Computed values

## amorphous indium gallium oxide with an atomic In:Ga ratio of 2:1, O atom (bonded to 3 In at 2.05 to 2.11 Å), defect-free quenched configuration #3
HSE06 on r2SCAN geometries results
remark: such values missed their lab check; a learned potential made the glass
¹⁷O QCC (C_Q): 5.08 MHz

## the reaction PF3* → PF2* + F* on Si-terminated Mo5Si3(110)
harmonic transition-state theory on r2SCAN+rVV10//rev-vdW-DF2 results
remark: the same calculation in rev-vdW-DF2 missed its lab check on barriers
base-10 logarithm of the forward reaction rate constant in s⁻¹ at 200 °C: 2.8
base-10 logarithm of the forward reaction rate constant in s⁻¹ at 300 °C: 4.5
base-10 logarithm of the forward reaction rate constant in s⁻¹ at 400 °C: 5.7
300 °C reverse rate constant per site at unit coverages, log10(k/s⁻¹): -4.6
reactive sticking coefficient at 300 °C (log10): -0.2